{"formula": "amorphous SiO2 surface with an OH density of 4.1 nm⁻²", "case": "reaction Ru(chd)(CO)3 → Ru(chd)(CO)2* + CO (Ru(chd)(CO)3 = tricarbonyl(1,3-cyclohexadiene)ruthenium) at a full inhibitor layer of acetic acid (bound by AcOH + OH* → C2H3O2* + H2O; 3.4 per nm²), 10 Pa gas pressure, 1.45 nm² cell", "xc": "transition-state theory on r²SCAN+rVV10", "remark": "not checked against measurements; one patch of a glass that a learned potential made; the slab has a lower form; with estimated vibrations", "log10 of the net rate per site in s⁻¹, ignoring competing reactions (150 °C)": -12.9, "log10 of the net rate per site in s⁻¹, ignoring competing reactions (250 °C)": -10.5, "log10 of the net rate per site in s⁻¹, ignoring competing reactions (350 °C)": -8.9}
{"formula": "bare W(110)", "case": "reaction SiH2(NEt2)2 → SiH(NEt2)2* + H* (SiH2(NEt2)2 = bis(diethylamino)silane) at a full inhibitor layer of (dimethylamino)trimethylsilane (bound by SiMe3(NMe2) → SiC5H14N* + ½ H2; 2.0 per nm²), 1.48 nm² cell, gas at 10 Pa", "xc": "transition-state theory on optB88-vdW//r²SCAN+rVV10", "remark": "not checked against measurements; from a constrained structure, not a true saddle; the inhibitors move aside, over an unknown barrier; the top may be a constrained point on the way into the layer; with estimated vibrations", "log10 of the net rate per site in s⁻¹, ignoring competing reactions (150 °C)": -1.3, "log10 of the net rate per site in s⁻¹, ignoring competing reactions (250 °C)": -1.6, "log10 of the net rate per site in s⁻¹, ignoring competing reactions (350 °C)": -1.8}
{"formula": "a-Si3N4 surface bearing 4.3 NH2 groups and 4.3 NH groups per nm²", "case": "reaction [C5H9O2]* + Hf(NMe2)4 → NMe2* + [C5H9O2]Hf(NMe2)3 (Hf(NMe2)4 = tetrakis(dimethylamido)hafnium) at a full inhibitor layer of pivalic acid (bound by tBuCOOH + NH2* → C5H9O2* + NH3; 3.4 per nm²), 10 Pa gas pressure, 1.16 nm² cell", "xc": "transition-state theory on HSE06-D3(BJ)//r²SCAN+rVV10", "remark": "not checked against measurements; from a constrained structure, not a true saddle; its edge-sharing tetrahedra may be unusually reactive; one patch of a glass that a learned potential made; other bonds change too; the final products' energy is unknown; the slab has a lower form; with estimated vibrations", "log10 of the net rate per site in s⁻¹, ignoring competing reactions (150 °C)": -74.1, "log10 of the net rate per site in s⁻¹, ignoring competing reactions (250 °C)": -61.2, "log10 of the net rate per site in s⁻¹, ignoring competing reactions (350 °C)": -52.4}
{"formula": "amorphous Al2O3 with 7.2 OH per nm²", "case": "reaction O-[C3H9Si]* + WCl5 → O-WCl4* + [C3H9Si]Cl at a full inhibitor layer of (dimethylamino)trimethylsilane (bound by SiMe3(NMe2) + H* → SiC3H9* + C2H7N; 2.7 per nm²), less one molecule per cell,, 1.11 nm² cell, gas at 10 Pa", "xc": "transition-state theory on optB88-vdW//r²SCAN+rVV10", "remark": "not checked against measurements; one patch of a glass that a learned potential made; the slab has a lower form; with estimated vibrations", "log10 of the net rate per site in s⁻¹, ignoring competing reactions (250 °C)": -2.0, "log10 of the net rate per site in s⁻¹, ignoring competing reactions (400 °C)": -1.3, "log10 of the net rate per site in s⁻¹, ignoring competing reactions (550 °C)": -1.2}
{"formula": "bare Ru(0001)", "case": "reaction Hf(NO3)4 → HfN4O12* (with its ring open) at a full inhibitor layer of (dimethylamino)trimethylsilane (bound by SiMe3(NMe2) → SiC5H14N* + ½ H2; 1.9 per nm²), 1.57 nm² cell, gas at 10 Pa", "xc": "transition-state theory on optB88-vdW//r²SCAN+rVV10", "remark": "not checked against measurements; from a constrained structure, not a true saddle; other bonds change too; the adsorbed precursor is ionized, so this holds only at about one per cell; the inhibitors move aside, over an unknown barrier; the rate leaves out the wait in a deeper state, so may be far too fast; the top may be a constrained point on the way into the layer; with estimated vibrations", "log10 of the net rate per site in s⁻¹, ignoring competing reactions (150 °C)": 4.1, "log10 of the net rate per site in s⁻¹, ignoring competing reactions (250 °C)": 4.0, "log10 of the net rate per site in s⁻¹, ignoring competing reactions (350 °C)": 4.0}
{"formula": "amorphous HfO2 with 6.7 OH per nm²", "case": "reaction O-H* + HfCl4 → O-HfCl3* + HCl at a full inhibitor layer of acetylacetone (enol) (bound by Hacac + OH* → C5H7O2* + H2O; 3.3 per nm²), 1.19 nm² cell, gas at 10 Pa", "xc": "transition-state theory on r²SCAN+rVV10", "remark": "not checked against measurements; from a constrained structure, not a true saddle; one patch of a glass that a learned potential made; the top may be a constrained point on the way into the layer; with estimated vibrations", "log10 of the net rate per site in s⁻¹, ignoring competing reactions (150 °C)": -3.1, "log10 of the net rate per site in s⁻¹, ignoring competing reactions (250 °C)": -2.9, "log10 of the net rate per site in s⁻¹, ignoring competing reactions (350 °C)": -2.6}